Calculated properties

We ran DD-RSH-CAM on Bi incorporated on the Al sublattice in Ga7AlAs8 in F-43m (alloy with ordered site occupancies) and found that its shortest Bi–As bond length, q = +2 is 2.67 Å, its displacement of Bi from the lattice site in charge state +2 is 0.05 Å, its shortest Bi–As bond length, q = 0 is 2.75 Å and its displacement of Bi from the lattice site in charge state 0 is 0.26 Å.